DFT results

| compound | space group | system | theory | cell volume per atom [Å3/atom] |
|---|---|---|---|---|
| Zr5Se6Te4 | P-3m1 | - | r²SCAN+rVV10 | 27.7 |
| ZnRhTe | F-43m | +1.2% biaxial strain in the (110) plane | PBEsol | 19.0 |
| CaIn2 | P63/mmc | (11-20) in-plane biaxial strain of +3% | PET-OMat-S (machine-learned potential) | 28.9 |
| ZnSn3O4 | P4mm | - | rev-vdW-DF2 | 17.7 |